NiAcGe2 (space group No. 59), (111) facet, no spin | r2SCAN | work function 3.4 eV
CuZr5Sb3 (space group No. 193), (21-30) facet | r2SCAN | work function 4.0 eV
AlB2-type YB2 (space group P6/mmm), (10-11) surface | PBE | work function 3.2 eV
NiBaGe2 (space group No. 63), (110) facet, no spin | r2SCAN | work function 2.3 eV
marcasite-type RuSb2, (101) facet | PBE | work function 4.6 eV
Hf2TcPd (space group Fm-3m), (110) surface | r2SCAN+rVV10 | work function 4.4 eV
Ba2As (space group No. 139), (110) facet | r2SCAN+rVV10 | work function 2.0 eV
LaZrAs (space group P4/nmm), (001) surface | PBE | work function 2.4 eV
Al2Au4V6C3 (space group No. 166), (0001) facet | r2SCAN | work function 4.9 eV
CaAu2 (space group Imma), (011) surface | r2SCAN+rVV10 | work function 3.8 eV
L12 InLa3 (space group No. 221), (111) facet | r2SCAN | work function 3.1 eV
Pd5Hf3K (space group No. 129), (001) facet | r2SCAN+rVV10 | work function 2.8 eV